First-principles data

Q: What does PBEsol ΔSCF on r²SCAN+rVV10 geometries give for a Cl atom (bonded to W; accepting an H bond from O; one of 2 alike) of intact adsorbed WCl6 on surface-hydroxylated m-HfO2(-111) (2.3 OH_t and 2.3 OH_br per nm²) (adsorbed at an areal density of 0.76/nm²) (remark: not checked against measurements; at best metastable, as a reacted form is lower; a bond of the surface opens; less sure, as electrons probably drifted into a level that the hole pulls down)?
A: The EB(Cl 2p3/2) − EB(Cl 2p3/2, Cl bonded to W in WCl6 gas) is -1.55 eV.